Calculated properties

Calculations on an unsupported 7-cation-layer HfO2 (101) slab cleaved from the centrosymmetric orthorhombic Pbcn phase (Miller indices referred to a 4.9 × 5.7 × 5.2 Å cell, clean surface) with HSE06 on r2SCAN+rVV10 geometries (remark: this method missed its lab check; the k-mesh can miss a band edge) yield a bulk-referenced ionization potential on the side with the higher vacuum level of 7.84 eV and an ionisation energy I from bulk E_v at the face with lower E_vac of 7.51 eV.
With HSE06 on r2SCAN+rVV10 geometries, we obtain for an unsupported (001) nanosheet comprising 4 cationic layers of orthorhombic Pca21-Hf0.5Zr0.5O2 (polar along c, alternating Hf/Zr cation planes, 26 Å² surface cell with 2 H2O added per face, faces named after the polarization direction as cut) (remark: not checked against measurements; the film left that phase as it relaxed, and what it became depends on the search; sensitive to the arrangement of H; the k-mesh can miss a band edge) an ionization energy at the positive polar face of 5.77 eV, an ionization potential of the negatively polarized surface of 5.76 eV, an electron affinity of the positive polar surface of 0.68 eV, an electron affinity (EA) on the face with negative polarisation charge of 0.67 eV and a calculated E_gap (counting any surface states) of 5.09 eV.
Calculations on an isolated TiO2(100) slab of 8 cation layers cleaved from bulk anatase (I41/amd) (2×1 surface supercell (72 Å²), each surface carrying 4 substitutional NH on O sites) with one-shot HSE06 on r2SCAN+rVV10 orbitals and geometries (remark: this method missed its lab check; sensitive to the arrangement of H; the k-mesh can miss a band edge) yield a depth of the bulk valence band maximum below the average of the two surface vacuum levels of 7.34 eV.
With r2SCAN+rVV10, we obtain for an unsupported (001) nanosheet comprising 6 cationic layers of orthorhombic Pca21-HfO2 (polar axis [001], (1×2) surface cell of 52 Å² with 2 × (OH⁻ adsorbed on the P+ surface, H⁺ on the P− surface) and 2 La_Hf + 1 V_O, dopants at the slab center) (remark: not checked against measurements; the doped film is only metastable; sensitive to the arrangement of H; the k-mesh can miss a band edge) an ionization energy at the positive polar face of 6.56 eV, an ionization potential of the negatively polarized surface of 7.02 eV, an electron affinity of the positive polar surface of 2.36 eV, an electron affinity (EA) on the face with negative polarisation charge of 2.82 eV and a calculated E_gap (counting any surface states) of 4.20 eV.
With r2SCAN+rVV10, we obtain for an unsupported (001) nanosheet comprising 8 cationic layers of orthorhombic Pca21-ZrO2 (c-axis polarization, 1×2 surface periodicity, positive face gaining and negative face losing 1 O²⁻ per 53 Å²) (remark: the same calculation in HSE06 missed its lab check; the k-mesh can miss a band edge) an ionisation energy from the bulk band edge (polarisation's positive face) of 7.72 eV and an ionisation energy I from bulk E_v at the surface with negative bound charge of 7.86 eV.
With r2SCAN+rVV10, we obtain for a free-standing (101) slab of tetragonal (P42/nmc) HfO2 with 6 cation layers (indexed on a 3.6 × 3.6 × 5.2 Å cell, 1×2 cell, bare, doped with 2 Al for Hf and 1 O vacancy per 89 Å² cell, dopants in the middle layers) (remark: not checked against measurements; the doped film is only metastable; the k-mesh can miss a band edge) an ionisation potential referenced to the higher of the two faces' vacuum levels of 7.25 eV, an ionization energy (IE) on the side with the lower vacuum energy of 7.06 eV, an electron affinity (E_vac − E_C), higher-E_vac face of 2.67 eV, an electron affinity (EA) on the lower-vacuum-level side of 2.48 eV and a calculated E_gap (counting any surface states) of 4.58 eV.
Calculations on a free-standing wurtzite (P6_3mc) AlN(11-20) slab with 10 cation layers (under +2% biaxial strain, clean surfaces) with r2SCAN+rVV10 (remark: the same calculation in HSE06 missed its lab check; the k-mesh can miss a band edge) yield a depth of the bulk valence band maximum below the average of the two surface vacuum levels of 6.32 eV.
With r2SCAN+rVV10, we obtain for a free-standing wurtzite (P6_3mc) GaN(0001) slab with 6 cation layers (2×2 lateral supercell (A = 35 Å²), F⁻ anions added on the positive polar face and H⁺ cations on the negative one, 3 per face) (remark: the same calculation in HSE06 missed its lab check; sensitive to the arrangement of H; the k-mesh can miss a band edge) an ionisation energy from the bulk band edge (polarisation's positive face) of 7.64 eV and an ionisation energy I from bulk E_v at the surface with negative bound charge of 4.27 eV.
Calculations on a free-standing α-Ga2O3(11-20) slab (corundum, R-3c) with 6 cation layers (Miller indices referred to a 5.0 × 5.0 × 13.4 Å cell, clean surface) with r2SCAN+rVV10 (remark: not checked against measurements; the k-mesh can miss a band edge) yield an energy from the valence band maximum to the vacuum level (average of both surfaces) of 7.43 eV, an EA (average of both surfaces) of 4.99 eV and a calculated E_gap (counting any surface states) of 2.45 eV.
Calculations on free-standing GeO2(001) (α-PbO2-type parent phase, Pbcn, No. 60, thickness of 8 cation layers) (Miller indices referred to a 4.3 × 5.3 × 4.8 Å cell, clean surface) with r2SCAN+rVV10 (remark: not checked against measurements; the k-mesh can miss a band edge) yield an energy from the valence band maximum to the vacuum level (average of both surfaces) of 7.92 eV, an EA (average of both surfaces) of 5.17 eV and a calculated E_gap (counting any surface states) of 2.75 eV.